Calculated properties

Within MS2, a freestanding sheet of ordered WS1.5Se0.5 (remark: doubtful) is found to have an ionization potential of 5.90 eV.
Within SevenNet-l3i5 (machine-learned potential), HfGeO4 (P-4m2) is found to have a lowest optical phonon at the zone centre (negative if imaginary) of -76.11 cm⁻¹.
PdPtTe2Se2 (Pm, monoclinic) (uniaxially strained by -1.2% along [010]) was studied in LAK, where its density of states within about 0.2 eV of the Fermi level equals 0.372 states/eV per atom.
Within PBEsol, Pd4S5F3 (Imm2) (at 3 GPa) is found to have a density of states within about 0.4 eV of the Fermi level of 0.670 states/eV per atom.
Within r2SCAN, niobium diphosphide (C2/m, monoclinic) is found to have a computed band gap of 0.00 eV.
AlPtRhFe (Pmmm, orthorhombic) was studied in LAK, where its computed band gap equals 0.00 eV.
Within MACE-MPA-0 (machine-learned potential), Ga2PN (P-4m2, tetragonal) (at 8 gigapascals) (remark: without LO-TO splitting) is found to have a highest zone-center phonon of 375 cm-1.
Zn2SnGeO6 (R3) (-2% biaxial strain in the (0001) plane) was studied in PBE, where its computed smallest direct gap equals 1.940 eV.
Within PET-OMAD-S (machine-learned potential), silicon carbide (P3m1, trigonal) is found to have an energy relative to the P63mc structure of 0.34 meV/atom.
Within r2SCAN, ordered Ga0.5Al0.5N (R3m, rhombohedral) is found to have a volume of 11.1 Å³/atom.
ordered Mg0.5Cd0.5S0.25Te0.75 (Pmm2, orthorhombic) was studied in PET-OMat-S (machine-learned potential), where its lowest optical phonon at the zone centre (negative if imaginary) equals 34.33 cm⁻¹.
orthorhombic NiTiSi (Pnma, orthorhombic) was studied in PW91, where its density of states within about 0.4 eV of the Fermi level equals 0.531 states/eV per atom.
Within WC, V3Ag2S6Te (P-62m, hexagonal) is found to have a density of states within about 0.4 eV of the Fermi level of 0.457 states/eV per atom.
ordered In0.2Ga0.8N (R3m, rhombohedral) was studied in PET-OMAD-S (machine-learned potential), where its volume equals 12.2 Å³/atom.
TiZnI6 (R-3, rhombohedral) was studied in PBEsol0, where its computed band gap equals 1.70 eV.
Within HSE06@PBE, Y5LaO9 (Cm, monoclinic) is found to have a computed band gap of 5.63 eV.